Simulation summary

| Compound | Symmetry | Method | Remark | ΔHf [eV per atom] | observed |
|---|---|---|---|---|---|
| MnP-type vanadium monosulfide | - | SCAN | doubtful: it includes the strain energy of another functional's geometry | -1.03 | VS (phase not stated): formation enthalpy = -188 kJ/mol (298 K) |
| MgBe₂Te₃ | Cc, no. 9 | HSE06 hybrid DFT | - | -0.63 | - |
| BaSbO₃ | C2/m, no. 12 | r²SCAN+rVV10 | doubtful: it includes the strain energy of another functional's geometry | -2.35 | - |
| Ca₆PdSb₂ | P6̄2m, no. 189 | LAK | - | -0.71 | - |
| Cu₅Al₂Si | I4/mmm, no. 139 | r2SCAN meta-GGA | - | -0.09 | - |
| Ba₂SH₂ | P3̄m1, no. 164 | DFT (PBEsol) | - | -1.17 | - |
| Sr₂Ag₂ZrSe₃S₂ | C2/m, no. 12 | BLYP | doubtful: it includes the strain energy of another functional's geometry | -1.38 | - |
| MgInSiN₃ | Cc, no. 9 | PET-MAD-S 1.6 (machine-learned potential) | - | -0.93 | - |
| Sc₅Ir₄Pd | P4/mmm, no. 123 | r2SCAN meta-GGA | - | -1.12 | - |
| PdAu₄Al | Amm2, no. 38 | HSE06 hybrid DFT | doubtful: it includes the strain energy of another functional's geometry | -0.29 | - |
| Bi₃As₅Se₁₂ | Pm, no. 6 | HSE06 hybrid DFT | - | -0.18 | - |
| Hf3ZrTa4Nb4 | Cm | DFT (PBEsol) | - | 0.06 | - |
| Sc2ZrN2 | R-3m | DFT (PBEsol) | - | -1.66 | - |
| Ba₅SnS₆ | C2/m, no. 12 | SOGGA | - | -1.80 | - |
| ordered GaP₀.₅Sb₀.₅ | P3m1, no. 156 | r²SCAN+rVV10 | - | -0.26 | - |
| ZnInGeAs₃ | Cm, no. 8 | HSE06 hybrid DFT | doubtful: it includes the strain energy of another functional's geometry | -0.25 | - |
| LaRuCo₂ | R3m, no. 160 | HSE06 hybrid DFT | doubtful: it includes the strain energy of another functional's geometry | -0.14 | - |
| Rb₂SrZn₂Se₂S₂ | Cm, no. 8 | DFT (PBEsol) | - | -1.21 | - |
| Ta₂W | P3̄m1, no. 164 | HSE06 hybrid DFT | doubtful: it includes the strain energy of another functional's geometry | -0.06 | - |
| YSc₂Ir₃ | P4/mmm, no. 123 | DFT-LDA | doubtful: it includes the strain energy of another functional's geometry | -0.95 | - |
| La4PtPd3 | Pmm2 | PET-MAD-S 1.6 (machine-learned potential) | - | -0.97 | - |
| Y₃Cu | P4/mmm, no. 123 | DFT-LDA | doubtful: it includes the strain energy of another functional's geometry | 0.00 | - |
| La₅YNi₄Au₄ | P1̄, no. 2 | DFT (PBEsol) | - | -0.59 | - |
| HfVTa4Si4 | P4/m | DFT (PBEsol) | - | -0.63 | - |
| Ti₅Sn | Cmmm, no. 65 | r2SCAN meta-GGA | - | -0.21 | - |
| CoCuCr2O8 | C2/m | DFT (PBEsol) | - | -1.49 | - |
| Rb4ZnP2 | R-3m | DFT (PBEsol) | - | -0.35 | - |
| K₃Ag₅F₈ | Amm2, no. 38 | r2SCAN meta-GGA | - | -1.79 | - |
| Hf₂Al | I4/mcm, no. 140 | OFR2 | doubtful: it includes the strain energy of another functional's geometry | -0.28 | - |
| Zr₃NbS₈ | R3̄m, no. 166 | MACE-MPA-0 (machine-learned potential) | doubtful: it includes the strain energy of another functional's geometry | -1.35 | - |
| Cd4ZnSe2Te3 | R3m | r2SCAN meta-GGA | - | -0.63 | - |
| Ba₃ZrRu₂O₉ | P6₃/mmc, no. 194 | DFT (PBEsol) | - | -2.41 | - |